Crystal; Symmetry; Method; Density [g/cc]; Energy above the convex hull of competing phases [meV atom⁻¹]; Cohesive energy per atom [eV per atom]; Density of states at the Fermi energy [per eV per atom]
orthorhombic Ti2Si3S; Cmcm; r²SCAN; 4.03; 32; 5.18; 0.20